First-principles data

SevenNet-l3i5 (machine-learned potential) run on rhombohedral Ge15 Sn1 (R3m), neutral germanium vacancy (VGe) (site 2 of 15), Sn-rich case, periodic cell with 48 atoms finished: formation enthalpy = 1.66 eV
r2SCAN meta-GGA run on orthorhombic Co1 Fe4 (Fmmm), (010) surface plane, 5.9 Å slab finished: E_vac − EF = 4.89 eV